{"compound": "Si2Cl6(ads) → SiCl2SiCl3(ads) + Cl(ads) on Si-terminated Mo3Si(110) at an Cl precoverage of 7.4 nm⁻²", "system": "lateral cell area: 1.35 nm²", "method": "r2SCAN+rVV10//rev-vdW-DF2", "remark": "the same calculation in rev-vdW-DF2 missed its lab check on clean surfaces' barriers; the barrier may be too high, as the path starts above the reactants' lowest state; the layer rearranges into a higher form than its reference, and a lower one may exist; it binds differently on the clean surface; the clean surface's value is doubtful", "ΔETS relative to the clean surface (gas-phase reference for both) [eV]": 2.50}
{"compound": "reaction NiCp(NO)* → Ni(cyclo[CCHCHCHCH])(NO)* + H* on Si-terminated NiSi2(111) precovered with 5.2 CH3 per nm²", "system": "lateral cell area: 1.15 nm²", "method": "optB88-vdW//rev-vdW-DF2", "remark": "the same calculation in rev-vdW-DF2 missed its lab check on clean surfaces' barriers; it binds differently on the clean surface", "ΔETS relative to the clean surface (gas-phase reference for both) [eV]": 0.77}
{"compound": "the reaction AlH3(N(CH3)3)* → AlH2(N(CH3)3)* + H* on Ru(0001) precovered with 1.3 hfac per nm²", "system": "1.59 nm² cell, hfac: hexafluoroacetylacetonate", "method": "r2SCAN+rVV10//rev-vdW-DF2", "remark": "the same calculation in rev-vdW-DF2 missed its lab check on clean surfaces' barriers; the clean surface's value is doubtful; the clean surface's cell may differ in width", "ΔETS relative to the clean surface (gas-phase reference for both) [eV]": -0.35}
{"compound": "reaction Ir(C2H4)2(Cp)* → Ir(C2H4)2* + (Cp)* on Ir(211) precovered with 7.7 CO per nm²", "system": "lateral cell area: 1.82 nm²", "method": "rev-vdW-DF2", "remark": "this method missed its lab check on clean surfaces' barriers; the barrier may be too high, as the path starts above the reactants' lowest state; the clean surface was searched harder than the layer; DFT didn't follow the whole path; it binds differently on the clean surface", "ΔETS relative to the clean surface (gas-phase reference for both) [eV]": 5.52}
{"compound": "reaction Rh(Cp)* → Rh(cyclo[CCHCHCHCH])* + H* on Si-terminated MnP-type RhSi(011) (axes b < a < c) precovered with 15.2 Si per nm²", "system": "lateral cell area: 1.58 nm²", "method": "rev-vdW-DF2", "remark": "this method missed its lab check on clean surfaces' barriers; the surface itself rearranges; it binds differently on the clean surface", "ΔETS relative to the clean surface (gas-phase reference for both) [eV]": -0.43}
{"compound": "step Al(CH3)2Cl* → Al(CH3)2* + Cl* on EtCp-precovered NiAl(110) (Al/Ni termination, 3.0 EtCp nm⁻²)", "system": "lateral cell area: 1.64 nm²", "method": "optB88-vdW//rev-vdW-DF2", "remark": "the same calculation in rev-vdW-DF2 missed its lab check on clean surfaces' barriers; getting through the layer probably has a higher barrier; it binds differently on the clean surface; the clean surface's cell may differ in width", "ΔETS relative to the clean surface (gas-phase reference for both) [eV]": 1.11}
{"compound": "reaction Rh(CH2CHCHCH2)(Cp)* → Rh(Cp)* + CH2CHCHCH2* on Rh(111) precovered with 10.2 O per nm²", "system": "lateral cell area: 1.57 nm²", "method": "r2SCAN+rVV10//rev-vdW-DF2", "remark": "the same calculation in rev-vdW-DF2 missed its lab check on clean surfaces' barriers; DFT didn't follow the whole path; the slab's lower magnetic state isn't used; the clean surface's value is doubtful; it binds differently on the clean surface", "ΔETS relative to the clean surface (gas-phase reference for both) [eV]": 1.85}
{"compound": "SiCl4* → SiCl3* + Cl* on Co-precovered, Si-terminated CoSi2(111) (5.4 Co/nm²)", "system": "lateral cell area: 1.12 nm²", "method": "r2SCAN+rVV10//rev-vdW-DF2", "remark": "the same calculation in rev-vdW-DF2 missed its lab check on clean surfaces' barriers; may include the slab's own magnetism; the program warned about an electronic state; the saddle is mainly another motion than the bond's breaking; it binds differently on the clean surface", "ΔETS relative to the clean surface (gas-phase reference for both) [eV]": -1.38}
{"compound": "reaction Al(N(CH3)2)3* → Al(N(CH3)2)2* + N(CH3)2* on Al-terminated RuAl(100) precovered with 1.9 dmbd per nm²", "system": "1.61 nm² cell, dmbd: 2,3-dimethylbutadiene", "method": "r2SCAN+rVV10//rev-vdW-DF2", "remark": "the same calculation in rev-vdW-DF2 missed its lab check on clean surfaces' barriers; the layer rearranges into a higher form than its reference, and a lower one may exist; it binds differently on the clean surface", "ΔETS relative to the clean surface (gas-phase reference for both) [eV]": 2.93}
{"compound": "bond scission step AlCl3* → AlCl2* + Cl* on the Al/Co-terminated (110) facet of CoAl decorated with Al adatoms at 14.3 nm⁻²", "system": "lateral cell area: 0.91 nm²", "method": "optB88-vdW//rev-vdW-DF2", "remark": "the same calculation in rev-vdW-DF2 missed its lab check on clean surfaces' barriers; the clean surface's value is doubtful", "ΔETS relative to the clean surface (gas-phase reference for both) [eV]": -0.69}
{"compound": "step MoO2Cl2* + Al* → MoO2Cl* + AlCl* on Mo(110) with a preadsorbed Al coverage of 14.3 nm⁻²", "system": "lateral cell area: 1.12 nm²", "method": "r2SCAN+rVV10//rev-vdW-DF2", "remark": "the same calculation in rev-vdW-DF2 missed its lab check on clean surfaces' barriers; the barrier may be too low, as DFT didn't follow the whole path; the clean surface was searched harder than the layer", "ΔETS relative to the clean surface (gas-phase reference for both) [eV]": 1.61}
{"compound": "SiH2N(CH3)2–H bond-breaking step SiH3N(CH3)2* → SiH2N(CH3)2* + H* on Si-terminated t-WSi2(112) with 9.6 CO nm⁻² preadsorbed", "system": "lateral cell area: 1.24 nm²", "method": "RPBE//rev-vdW-DF2", "remark": "the layer has a lower arrangement that the search missed; the barrier may be far too high, as the path may not begin at the reactant's lowest pose; the saddle has no imaginary mode on a rigid slab; the surface itself rearranges; counts from the reactant's rearranged layer; the search may have missed a lower arrangement of the layer; may include a further rebuilding of the surface; the layer is metastable", "ΔETS relative to the clean surface (gas-phase reference for both) [eV]": 0.82}
{"compound": "reaction Mo((CH3)3CN)2(N(CH3)2)2* → Mo((CH3)3CN)2(CH3NCH2)(N(CH3)2)* + H* on Si-terminated tetragonal MoSi2(112) precovered with 4.8 CH3 per nm²", "system": "lateral cell area: 1.65 nm²", "method": "r2SCAN+rVV10//rev-vdW-DF2", "remark": "the same calculation in rev-vdW-DF2 missed its lab check on clean surfaces' barriers; the barrier may be too high, as the path starts above the reactants' lowest state; the surface itself rearranges; the layer rearranges into a higher form than its reference, and a lower one may exist; it binds differently on the clean surface", "ΔETS relative to the clean surface (gas-phase reference for both) [eV]": 3.31}
{"compound": "reaction Sc(N(CH3)2)3* → Sc(N(CH3)2)2* + N(CH3)2* on Al/Sc-terminated Al3Sc(111) precovered with 3.4 CH3CH(CH2)CH3 per nm²", "system": "lateral cell area: 2.03 nm²", "method": "r2SCAN+rVV10//rev-vdW-DF2", "remark": "the same calculation in rev-vdW-DF2 missed its lab check on clean surfaces' barriers; the saddle has no imaginary mode on a rigid slab; it binds differently on the clean surface", "ΔETS relative to the clean surface (gas-phase reference for both) [eV]": 2.51}
{"compound": "HF* → F* + H* on Si-terminated TaSi2(10-12) with 19.6 F/nm² preadsorbed", "system": "lateral cell area: 1.53 nm²", "method": "RPBE//rev-vdW-DF2", "remark": "the layer has a lower arrangement that the search missed; the surface itself rearranges; counts from the reactant's rearranged layer; the top may be too high, as its layer is in a higher form than the reactant's; may include a further rebuilding of the surface; a lower path, on which other bonds change too, may exist; it binds differently on the clean surface", "ΔETS relative to the clean surface (gas-phase reference for both) [eV]": 1.92}
{"compound": "reaction SiHCl3* → SiHCl2* + Cl* on Si-terminated IrSi(011) (axes b < a < c) precovered with 7.6 Cl per nm²", "system": "lateral cell area: 1.57 nm²", "method": "optB88-vdW//rev-vdW-DF2", "remark": "the same calculation in rev-vdW-DF2 missed its lab check on clean surfaces' barriers; the layer rearranges into a higher form than its reference, and a lower one may exist; the clean surface's value is doubtful", "ΔETS relative to the clean surface (gas-phase reference for both) [eV]": 1.89}
{"compound": "reaction AlI3* → AlI2* + I* on Al-terminated θ-CuAl2(001) precovered with 2.2 Me-amd per nm²", "system": "1.83 nm² cell, Me-amd: N,N'-dimethylacetamidinate", "method": "r2SCAN+rVV10//rev-vdW-DF2", "remark": "the same calculation in rev-vdW-DF2 missed its lab check on clean surfaces' barriers; the layer has a lower arrangement that the search missed; the layer rearranges into a higher form than its reference, and a lower one may exist; the clean surface's value is doubtful; the clean surface's cell may differ in width", "ΔETS relative to the clean surface (gas-phase reference for both) [eV]": -0.26}
{"compound": "reaction Al(CH3)2Cl* → Al(CH3)Cl* + CH3* on Al-terminated γ-TiAl(110) precovered with 4.4 N(CH3)2 per nm²", "system": "lateral cell area: 1.37 nm²", "method": "RPBE//rev-vdW-DF2", "remark": "it binds differently on the clean surface", "ΔETS relative to the clean surface (gas-phase reference for both) [eV]": 3.21}
{"compound": "reaction Ti(CH3)2Cp2* + H* → Ti(CH3)Cp2* + CH4* on Si-terminated C54-TiSi2(111) precovered with 13.2 H per nm²", "system": "lateral cell area: 1.82 nm²", "method": "rev-vdW-DF2", "remark": "this method missed its lab check on clean surfaces' barriers; the layer has a lower arrangement that the search missed; the surface itself rearranges; the search may have missed a lower arrangement of the layer; may include a further rebuilding of the surface; only an estimate, as no saddle converged; the clean surface's cell may differ in width", "ΔETS relative to the clean surface (gas-phase reference for both) [eV]": 0.16}
{"compound": "the reaction Ni(iPr-dad)2* → Ni(iPr-dad)* + iPr-dad* on Ni/Si-terminated NiSi(111) precovered with 2.6 H per nm²", "system": "1.54 nm² cell, iPr-dad: 1,4-diisopropyl-1,4-diazabutadiene", "method": "RPBE//rev-vdW-DF2", "remark": "the layer rearranges into a higher form than its reference, and a lower one may exist; the clean surface's value is doubtful; DFT didn't follow the whole path; the saddle is mainly another motion than the bond's breaking; it binds differently on the clean surface", "ΔETS relative to the clean surface (gas-phase reference for both) [eV]": 1.08}
{"compound": "the reaction Si3H8* → SiH3SiH2* + SiH3* on Ru/Si-terminated CsCl-type RuSi(110) precovered with 2.1 tmm per nm²", "system": "0.97 nm² cell, tmm: trimethylenemethane", "method": "r2SCAN+rVV10//rev-vdW-DF2", "remark": "the same calculation in rev-vdW-DF2 missed its lab check on clean surfaces' barriers; the barrier may be far too high, as the path may not begin at the reactant's lowest pose; the layer rearranges into a higher form than its reference, and a lower one may exist; the clean surface was searched harder than the layer", "ΔETS relative to the clean surface (gas-phase reference for both) [eV]": 1.22}
{"compound": "elementary step SiH3Cl* → SiH3* + Cl* on NbSi2(10-12) (Si termination) with N(CH3)2 pre-adsorbed at 3.9 per nm²", "system": "lateral cell area: 1.53 nm²", "method": "rev-vdW-DF2", "remark": "this method missed its lab check on clean surfaces' barriers; the layer rearranges into a higher form than its reference, and a lower one may exist; only an estimate, as no saddle converged; it binds differently on the clean surface", "ΔETS relative to the clean surface (gas-phase reference for both) [eV]": 0.66}